Calculated properties

compound & symmetry & case & method & remark & result \\
\hline
cassiterite (SnO$_2$) & - & Cu$_{\mathrm{i}}$, q = +2, spin S = 1/2 & r2SCAN & - & distance from Cu to O (the 2 nearest O) 1.85 Å; stretching force constant between Cu and O (the 2 nearest O) 14.1 eV/Å²; distance from Cu to O (the 3rd to 6th nearest O) 2.21 Å; stretching force constant between Cu and O (the 3rd to 6th nearest O) 1.1 eV/Å² \\
HfO$_2$/SiO$_2$ bilayer on (001) silicon & - & O atom (bonded to 3 Hf at 2.04 to 2.10 Å; 2.5 Å from the defect's centre; 3.3 Å into the amorphous HfO2 from the SiO2/HfO2 interface nearest the channel's upper face) at an O vacancy (charge 0; 1.1 Å into the amorphous HfO2 from the SiO2/HfO2 interface nearest the channel's upper face) in a stack & PBEsol ΔSCF on HSE06 geometries & atoms' shifts narrowly missed their lab check; one small model of the interface; without the defect, a final state kept from drawing electrons into an empty level; a final state kept from drawing electrons into an empty level & core-level O 1s binding-energy shift (relative to the same atom without the defect) 0.05 eV; initial-state part of the O 1s shift (relative to the same atom without the defect) 0.16 eV; final-state (screening) part of the O 1s shift (relative to the same atom without the defect) -0.11 eV \\
W & Im$\bar{3}$m & random substitution of tungsten by platinum, N$_{defects}$/N$_{sites}$ = 3.0/100, static ions, directional average & PBEsol + Kubo-Greenwood & - & residual resistivity 23.0 μΩ cm; residual resistivity per defect concentration 7.7 μΩ cm per % of sites \\
gas-phase dissociative ionization e⁻ + tmeda → (CH3)2NCH2CH2 + NMe2⁺ (rearranged) + 2 e⁻ & - & parent molecule: tetramethylethylenediamine & ωB97M-V//ωB97X-D3(BJ) & - & thermochemical threshold energy at 0 K 9.03 eV \\
SiMe2(NMe2)2 adsorbed on hydroxylated bixbyite In2O3(111), with 3.4 bridging OH per nm² & - & intact molecule, surface coverage 0.56 nm^-2 & r2SCAN+rVV10 & not checked against measurements & adsorption energy (negative if bound) -1.13 eV \\
gas-phase ion-pair formation e⁻ + MoO2H(iPr-amd) → MoO2(iPr-amd)⁺ + H⁻ + e⁻ & - & iPr-amd: N,N'-diisopropylacetamidinato & PBE0-D3(BJ)//ωB97X-D3(BJ) & not checked against measurements & thermochemical threshold energy at 0 K 8.77 eV \\
θ-Al$_2$O$_3$ & - & Mg$_{\mathrm{Al}}$, charge +1, spin 1, on the Al site with 6 O at a mean 1.93 Å, about Cs symmetry, nucleus: O with 2 Al at 1.83 to 1.97 Å and 1 Mg at 2.11 Å, with the most spin, mean of 2 alike & r2SCAN on HSE06 geometries & in a test radical the isotropic part was over 25% off the all-electron value & isotropic ¹⁷O hyperfine coupling a -38.1 MHz; axial ¹⁷O hyperfine coupling b (A∥ = a + 2b) -47.6 MHz \\
solid Pb(C12H20P)2 (C12H20P has SMILES CC(C)(C)c1ccc(C(C)(C)C)[p-]1) & - & type: molecular crystal, space group: P21/c, Z (primitive): 8, model: ordered (actual crystal disordered) & PBE0-D4//rev-vdW-DF2 & the same calculation in rev-vdW-DF2 missed its lab check on differences between like compounds & static sublimation energy (no vibrations) 121.6 kJ/mol; sublimation enthalpy at 298 K (estimated as the static energy minus 2RT) 116.6 kJ/mol; D4 dispersion part of the static sublimation energy 144.6 kJ/mol \\
extra Ge atom in organosilicate glass (SiCOH) with CH$_2$ as a quarter of its bridges & - & charge state q = +1, lowest-energy site per supercell, averaged over supercells & r2SCAN & this method missed its lab check; the glass is a bond-switching model & distance from Ge to its nearest atom 2.13 Å \\
MFM capacitor at V = 0 (film: Pca21 HfO$_2$ (111), both electrodes: Ru (0001)) & - & 6 cation planes thick, hcp Ru strained to fit the film, abrupt single-domain model, polarization counted from cubic fluorite, with 1/2 O removed for each outermost cation at its top interface, polarized away from the top interface & HSE06 band edges on the r2SCAN+rVV10 line-up & this method missed its lab check & electron barrier (interface that the polarization points away from) 2.36 eV; electron barrier (interface that the polarization points toward) 2.74 eV; hole barrier (interface that the polarization points away from) 3.76 eV; hole barrier (interface that the polarization points toward) 3.37 eV \\
TiN(001)/ZrO$_2$(010)/TiN(001) heterostructure with ZrO$_2$ in the monoclinic phase & - & added O atom (bonded to 5 Ti at 2.09 to 2.33 Å; in the electrode's outer plane) at O on N's site (in the electrode's outer plane) in a stack & r2SCAN & one small model of the interface; the stack has a lower, rebuilt form; the stack's own moments are left out & Bader charge of O (ground state) -1.41 e \\
pseudomorphic Al$_{0.25}$Ga$_{0.75}$N layer on a GaN(0001) substrate & - & N vacancy (charge +3; 3.6 Å into the GaN from the interface at the N face (000-1) of GaN; nearest its centre are Ga at 2.4 Å, Ga at 2.4 Å and Ga at 2.4 Å) in a stack & PBEsol on HSE06 geometries & atoms' shifts narrowly missed their lab check; one small model of the interface; the alloy is an ordered stand-in & initial-state N 1s binding-energy shift caused by the defect (one atom 3.3 Å from the defect's centre) 1.18 eV \\
perovskite-phase KTaO$_3$ & - & stress-free, space group Pm-3m, pseudocubic axes a ≤ b ≤ c, single domain at 0 K and fixed strain & LDA & the same calculation in r2SCAN+rVV10 missed its lab check; the soft mode is very sensitive to the pseudopotentials & permittivity between fields of ±1 MV/cm (along b) 121; polarization induced by 1 MV/cm (along b) 10.61 μC/cm²; energy density stored at 1 MV/cm (along b) 4.67 J/cm³ \\
zinc-blende ZnS & F$\bar{4}$3m & P$_{\mathrm{i}}$ & r2SCAN with HSE06 band edges & a lower state may be missing; a charge may not be stable; the host's gap may be too narrow & transition level above valence band (+2/+1) 0.61 eV; transition level below conduction band (+2/+1) 2.76 eV \\
P at the Σ11 (332)[1$\bar{1}$0] symmetric tilt grain boundary in fcc Cu & - & taking the place of copper atoms, 3.34 solute atoms per square nanometre & r2SCAN + Landauer transport & this method missed its lab check on pure metals' clean boundaries; may not be converged & specific resistance added to the clean boundary's 0.192 fΩ m²; specific resistance 0.374 fΩ m²; mean electron reflection probability 29.6 %; Landauer conductance per area 0.7902 ×10¹⁵ S/m² \\
the reactant complex of the gas-phase abstraction TiBr4 + GeH3 → TiBr3 + GeH3Br & - & doublet & ωB97M-V//ωB97X-D3(BJ) & not checked against measurements & enthalpy at 298 K relative to the separated reactants -4.6 kJ/mol \\